| compound | case | functional | remark | result |
|---|---|---|---|---|
| gaseous TiF(OH) | name: fluoro(hydroxo)titanium | r2SCAN-D4//ωB97X-D3(BJ) | not checked against measurements | IP_vert 7.48 eV; adiabatic ionisation energy 7.30 eV; vertical electron affinity EA_v 0.50 eV; adiabatic electron affinity Eea 0.53 eV; anion VDE 0.57 eV |
| amorphous Al₂O₃ with 7.2 OH/nm² | H2 adsorbed on a full inhibitor layer of acetic acid (bound by AcOH + OH* → C2H3O2* + H2O; 5.4 per nm²), 10 Pa gas pressure, 1.11 nm² cell | transition-state theory on rev-vdW-DF2//r2SCAN+rVV10 | r2SCAN+rVV10 missed its lab check on layers' densities and losses; one patch of a glass that a learned potential made; the reference surface relaxed to a lower form; the slab has a lower form | log10 θeq of the intact molecule at 250 °C, neglecting reactions -7.9 |